Simulation summary

1. Sn<sub>2</sub>ZnGd (P4/nmm, no. 129): r2SCAN meta-GGA log-log slope of magnetic moment versus volume 0.01, bulk modulus B 63.3 GPa
2. SbAs3Se6 (P21/m): HSE06 hybrid DFT computed energy band gap 0.94 eV
3. YCeRb<sub>2</sub>S<sub>4</sub> (P2/m, no. 10): r²SCAN+rVV10 electric field gradient (EFG) V<sub>zz</sub> at yttrium nuclei 2.43 ×10²¹ V/m², electric field gradient asymmetry η at the yttrium nucleus 0.01
4. Sr2PtIrN2 (Pmmm): r2SCAN meta-GGA CIELAB lightness 69, a* (CIELAB colour) 12, b* 7, CIELAB chroma C* 14
5. YLuO<sub>3</sub> (Pnma, no. 62): r²SCAN shifted to the HSE06 gap n<sub>a</sub>(589 nm) 2.02, refractive index n along [010] at λ = 589 nm 1.97, RI at 589 nm (along c) 2.02
6. MgCrNi6 (P4/mmm): r2SCAN meta-GGA reflectance at a wavelength of 450 nm 66 %, reflectance at a wavelength of 550 nm 71 %, reflectance at a wavelength of 633 nm 73 %, reflectance at a wavelength of 650 nm 73 %
7. In<sub>2</sub>CuPSe<sub>2</sub> (I-4m2, no. 119): r²SCAN+rVV10 rigidity modulus 26.0 GPa, Young's modulus E 69.1 GPa, Poisson's ratio (μ) 0.33, ρ 5.41 g/cm3, bulk modulus B 66.5 GPa, universal anisotropy 0.89
8. Rb2KAgF6 (I4/m): r²SCAN shifted to the HSE06 gap refractive index n (λ → ∞) 1.57, electronic contribution to the dielectric constant 2.48, n(589 nm) 1.62, long-wavelength refractive-index anisotropy 0.008, optical birefringence at 589 nm 0.013, Abbe number V<sub>d</sub> 15
9. NpCu<sub>2</sub>K<sub>2</sub>S<sub>4</sub> (C2/m, no. 12): r2SCAN meta-GGA electron band mass 4.10 mₑ
10. Sn<sub>5</sub>Ga<sub>2</sub>Ca<sub>4</sub> (P2/m, no. 10): r2SCAN meta-GGA imaginary part of the interband dielectric function at 0.5 eV 84, imaginary part of the interband dielectric function at 0.75 eV 58, imaginary part of the interband dielectric function at 1 eV 51, imaginary part of the interband dielectric function at 1.25 eV 37, imaginary part of the interband dielectric function at 1.5 eV 30, imaginary part of the interband dielectric function at 2 eV 18
11. NiB (P2<sub>1</sub>2<sub>1</sub>2<sub>1</sub>, no. 19): r2SCAN meta-GGA Bader partial charge averaged over Ni sites 0.20 e, Bader partial charge averaged over B sites -0.20 e
12. VTaO<sub>4</sub> (I4<sub>1</sub>md, no. 109): r²SCAN+U rigidity modulus 105 GPa, Young's modulus E 274 GPa, Poisson's ratio (μ) 0.30, ρ 7.38 g/cm3, bulk modulus B 231 GPa, universal anisotropy 1.4
13. Al<sub>2</sub>CoNb<sub>3</sub>C (Fd-3m, no. 227): r2SCAN meta-GGA 2p orbital population per C atom (occupied states) 3.2, E<sub>F</sub>-referenced center of mass of the occupied C 2p partial DOS -4.36 eV
14. Ag2NaCsCl4 (I222, #23): r²SCAN+rVV10 effective mass of electrons along the crystallographic a axis 0.52 mₑ, electron mass parallel to the b-axis 0.58 mₑ, electron effective mass along [001] 0.91 mₑ
15. CrBaCsH<sub>6</sub> (P3m1, no. 156): r2SCAN meta-GGA magnetic moment 0.00 Bohr magnetons per atom
16. YFe (R-3m): r²SCAN+rVV10 Bader partial charge averaged over Y sites 1.24 e, Bader partial charge averaged over Fe sites -1.24 e
17. CsICl<sub>6</sub> (C2/c, no. 15): r²SCAN+rVV10 elastic stiffness C44 7.5 GPa, elastic stiffness C55 8.3 GPa, elastic stiffness C66 7.1 GPa, elastic stiffness C15 -1.7 GPa, elastic stiffness C25 2.1 GPa, elastic stiffness C35 1.5 GPa
18. NpRhKS<sub>3</sub> (Cmcm, no. 63): r2SCAN meta-GGA magnetic moment 0.00 Bohr magnetons per atom
19. Ti5Bi (P-62m): r2SCAN meta-GGA plasma frequency ω<sub>p</sub> 2.46 eV, Fermi velocity v<sub>F</sub> (rms) 2.12 ×10⁵ m/s, ρ·λ 19.5 ×10⁻¹⁶ Ω m², minimum plasma energy ħω_p 2.08 eV, maximum plasma energy ħω_p 3.09 eV, ρλ along the most favorable axis 11.9 ×10⁻¹⁶ Ω m²
20. Ir<sub>3</sub>TiLa<sub>2</sub>P<sub>4</sub> (P-4m2, no. 115): r2SCAN meta-GGA average volume per atom 17.5 A^3/atom
21. alpha-VO<sub>5</sub>S (P4/n, no. 85): HSE06 hybrid DFT size of the largest magnetic moment inside any vanadium atomic sphere 0.73 μ_B, size of the largest magnetic moment inside any oxygen atomic sphere 0.12 μ_B
22. GdTl<sub>9</sub>Se<sub>6</sub> (I4/m, no. 87): r²SCAN+rVV10 μ_0M_s 0.18 T
23. InRbSb (C2/m, no. 12): r²SCAN+rVV10 electron DOS effective mass 0.25 mₑ, N<sub>C</sub> (300 K) 3.1e+18 per cm³, spacing of the two lowest CBs 1.07 eV, m<sub>h</sub>* 0.31 mₑ, valence-band density-of-states effective mass 0.73 mₑ, valence-band effective DOS at 300 K 1.6e+19 per cm³
24. Bi<sub>2</sub>Au<sub>2</sub>Sb (R-3m, no. 166): r²SCAN+rVV10 bandgap calculated with spin–orbit coupling (SOC) 0.00 eV
25. NiCsCl<sub>3</sub> (P6<sub>3</sub>/mmc, no. 194): r²SCAN+U+rVV10 mean atomic spin moment of nickel including its induced spin density 2 μ_B
26. Li3Ce2MnSe6 (No. 12): r2SCAN meta-GGA local magnetic moment on Ce 0.63 μ_B, local magnetic moment on Mn 4.46 μ_B
27. WBaF<sub>6</sub> (C2/m, no. 12): r²SCAN+U size of the spin moment per tungsten atom with spin-orbit interaction included 0.89 μ_B, total spin moment (SOC included) 1.95 μB per formula unit
28. MoRbF<sub>6</sub> (Immm, no. 71): r²SCAN+U shifted to the HSE06 gap refractive index n (λ → ∞) 1.39, electronic contribution to the dielectric constant 1.94, n(589 nm) 1.41, long-wavelength refractive-index anisotropy 0.010, optical birefringence at 589 nm 0.009, energy at which direct absorption first reaches 1 per micrometre 5.78 eV
29. Cd<sub>2</sub>PbCs<sub>3</sub>Cl<sub>9</sub> (P-3m1, no. 164): r²SCAN+rVV10 average volume per atom 30.6 A^3/atom
30. PbAl2S4 (Cccm): HSE06 hybrid DFT computed minimum direct energy gap 3.48 eV, bandgap calculated with spin–orbit coupling (SOC) 2.88 eV, computed E<sub>g</sub>^dir (with SOC) 2.89 eV
31. AuPd<sub>5</sub>Ti<sub>6</sub> (Cmmm, no. 65): r2SCAN meta-GGA 3d orbital population per Ti atom (occupied states) 2.8, E<sub>F</sub>-referenced center of mass of the occupied Ti 3d partial DOS -1.75 eV, 4d orbital population per Pd atom (occupied states) 9.2, E<sub>F</sub>-referenced center of mass of the occupied Pd 4d partial DOS -3.78 eV, 5d orbital population per Au atom (occupied states) 9.5, E<sub>F</sub>-referenced center of mass of the occupied Au 5d partial DOS -5.63 eV
32. Ru<sub>2</sub>Ca<sub>2</sub>CAs<sub>2</sub> (C2/m, no. 12): r2SCAN meta-GGA 4d orbital population per Ru atom (occupied states) 7.4, E<sub>F</sub>-referenced center of mass of the occupied Ru 4d partial DOS -3.31 eV, 2p orbital population per C atom (occupied states) 3.2, E<sub>F</sub>-referenced center of mass of the occupied C 2p partial DOS -4.48 eV, 4s orbital population per As atom (occupied states) 1.7, E<sub>F</sub>-referenced center of mass of the occupied As 4s partial DOS -11.82 eV